Computed values

Within HSE06, the (011) orthorhombic BaO3Zn2 surface (space group No. 71) (top layer half a plane of Ba, then O, from the bulk band edges) is found to have an electron affinity (EA) of 0.64 eV.

the (100) orthorhombic GaNO2Zn2 surface (space group No. 36) (top layer ZnO, then GaN, from the bulk band edges) was studied in r2SCAN, where its electron affinity (EA) equals 4.26 eV.

Within HSE06, the (0001) surface of Al2(SeO4)3 (space group R-3) (ending in Al over 3 O and 3 O, from the bulk band edges) is found to have an electron affinity (EA) of 4.71 eV.

Within HSE06, the (10-1) surface of GaSi3C3N (space group Pm) (ending in C over Si, from the bulk band edges) is found to have an electron affinity (EA) of 3.21 eV.

the (10-17) rhombohedral ordered MgSe0.5S0.5 surface (space group No. 166) (top layer half a plane of Se, then Mg, from the bulk band edges) was studied in HSE06, where its electron affinity (EA) equals 3.07 eV.

the (111) tetragonal La3N11Si6 surface (space group No. 100) (top layer half a plane of N, then 2 La, from the bulk band edges) was studied in r2SCAN, where its electron affinity (EA) equals 0.91 eV.

the (101) tetragonal AgGaTe2 surface (space group No. 122) (top layer Te, then Ga, from the bulk band edges) was studied in HSE06, where its electron affinity (EA) equals 4.18 eV.

Within r2SCAN+rVV10, the (100) surface of Cs2MoS4 (space group Pnma) (ending in CsS over CsS2, from the bulk band edges) is found to have an electron affinity (EA) of 3.33 eV.

Within HSE06, the (010) monoclinic Ba2GeSe4 surface (space group No. 11) (top layer Se, then Ba2GeSe2, from the bulk band edges) is found to have an electron affinity (EA) of 3.51 eV.

Within r2SCAN, the (11-1) surface of jadeite (NaAlSi2O6) (space group C2/c) (ending in NaO over SiO, from the bulk band edges) is found to have an electron affinity (EA) of 1.25 eV.

Within HSE06, the (100) surface of InRhO3 (space group Pnma) (ending in 2 O over InO, from the bulk band edges) is found to have an electron affinity (EA) of 3.60 eV.

the (10-10) rhombohedral F3Ir surface (space group No. 167) (top layer F3Ir, then F3Ir, from the bulk band edges) was studied in r2SCAN, where its electron affinity (EA) equals 4.78 eV.

The (11-20) surface of BaSn3O4 (space group P-62c) (ending in BaO over Sn, from the bulk band edges) was studied in r2SCAN, where its electron affinity (EA) equals 1.82 eV.

Within r2SCAN, the (10-10) surface of BiScTeO6 (space group P-31c) (ending in Sc (out of ScTe) over 2 O, 2 O, Te (out of ScTe) and 2 O, from the bulk band edges) is found to have an electron affinity (EA) of 3.03 eV.

the (10-14) rhombohedral perovskite CuLaO3 surface (top layer O, then LaCuO, from the bulk band edges) was studied in HSE06, where its electron affinity (EA) equals 5.02 eV.

Within HSE06, the (10-2) monoclinic MnS4Sb2 surface (space group No. 12) (top layer S, then S, S and Sb, from the bulk band edges) is found to have an electron affinity (EA) of 4.01 eV.